Calculated properties

| Compound | Space group | Functional | Largest shear thickness coupling k2 [%] | Largest clamped film e31f [C/m²] | Largest harvesting figure [GPa] |
|---|---|---|---|---|---|
| ordered W$_{0.25}$Mo$_{0.75}$Se$_{2}$ | P-6m2 | r²SCAN+rVV10 and r²SCAN | 0.0 | 0.05 | 0 |
| GaN (gallium mononitride) | - | r2SCAN | 1.9 | 0.60 | 3.7 |
| ordered Ge$_{0.5}$Si$_{0.5}$S$_{2}$ | I-4 | r2SCAN | 0.5 | 0.15 | 0.3 |
| RhSbSe | P2$_{1}$3 | r2SCAN | 0.1 | 0.18 | 0.1 |
| Ni2FeTaO6 | R3 | r²SCAN+U and HSE06 | 14.2 | 1.66 | 15.3 |
| B$_{2}$F$_{2}$O$_{3}$Sn | P31m | r2SCAN | 13.5 | 0.47 | 2.1 |
| BaGa$_{2}$S$_{6}$Si | P1 | r2SCAN | 4.5 | 0.36 | 1.2 |
| InO$_{6}$WY | P4$_{2}$nm | r2SCAN | 0.6 | 0.50 | 1.3 |
| MnIn2TiO6 | R3 | r²SCAN+U and HSE06 | 8.2 | 1.17 | 8.5 |
| AlBaN$_{7}$O$_{2}$Si$_{5}$ | P1 | r2SCAN | 5.3 | 1.30 | 13.3 |
| GaPSZn | R3m | r2SCAN | 0.0 | 0.04 | 0 |
| Li$_{2}$SrSiO$_{4}$ (lithium strontium orthosilicate) | P3$_{1}$21 | r2SCAN | 0.9 | 0.26 | 0.95 |
| O$_{8}$V$_{2}$W | Cm | r2SCAN | 12.4 | 1.75 | 21.5 |
| Ga-1212 (Cu$_{2}$GaO$_{7}$Sr$_{2}$Y) | - | r²SCAN and HSE06 | 1.2 | 0.40 | 1.4 |
| CdGa4P4S | R3m | r2SCAN | 0.0 | 0.06 | 0 |
| Na$_{2}$PtSe$_{2}$ | Cmc2$_{1}$ | r2SCAN | 0.2 | 0.10 | 0.11 |